Calculations on the Sc-Ge pair (Sc_{Al}–Ge_{Al}) in AlN (charge 0, spin 1/2, about C1 symmetry, nucleus: Al with 4 N at 1.88 to 1.89 Å, 3.17 Å from the atom with the most spin) with PBEsol on HSE06 geometries (remark: this charge is never the stable one; the isotropic part lacks core polarization) yield an isotropic ²⁷Al hyperfine coupling a of 36.2 MHz and an axial ²⁷Al hyperfine coupling b (A∥ = a + 2b) of 1.93 MHz.

Calculations on a Ta atom occupying an Al lattice site (Ta_{Al}) in alpha-Al2O3 (charge -3, spin 1/2, about C1 symmetry, nucleus: Al with 6 O at 1.72 to 2.02 Å, 3.5 Å from the atom with the most spin) with DD-PBE0 on HSE06 geometries (remark: this charge is never the stable one; the isotropic part lacks core polarization) yield an isotropic ²⁷Al hyperfine coupling a of 13.8 MHz and an axial ²⁷Al hyperfine coupling b (A∥ = a + 2b) of 0.97 MHz.